Calculated properties

Q: What does DFT (r2SCAN) give for Y2CuB4O10 (P21/c) (at 300 K)?
A: The lattice contribution to the thermal conductivity is 8.3 W/(m·K), the isotopically pure lattice thermal conductivity is 8.3 W/(m·K), the κ_L at 100 nm grain size is 5.2 W/(m·K), the lattice heat diffusivity is 3.1 mm²/s, the constant-volume heat capacity is 2.70 MJ/(m³ K) and the heat-capacity-weighted mean anharmonic linewidth relative to frequency (%) is 1.2.

Q: What does r2SCAN+U and HSE06 give for Fe2B2O5 (P-1)?
A: The ε_∞ is 3.22, the ionic contribution to the dielectric constant is 5.44, the refraction index is 1.80, the birefringence δ is 0.113, the reflectivity below the band gap is 0.081 and the electronic polarizability volume is 9.26 Å³ per formula unit.

Q: What does r2SCAN+U give for SrMnO₄ (P2₁/c, #14)?
A: The Sr RMS displacement per axis at 0 K is 0.044 angstrom, the Mn RMS displacement per axis at 0 K is 0.041 angstrom and the O RMS displacement per axis at 0 K is 0.068 angstrom.

Q: What does r2SCAN+U give for YCrTeO₆ (P3̄1c, #163) (calculated at 300 K)?
A: The lattice contribution to the thermal conductivity along a within one grain of size 100 nm is 8.5 W/(m·K), the phonon thermal conductivity in the b direction inside one 100 nm grain is 8.5 W/(m·K) and the lattice thermal conductivity κ_L of an individual 100 nm crystallite along the c axis is 5.9 W/(m·K).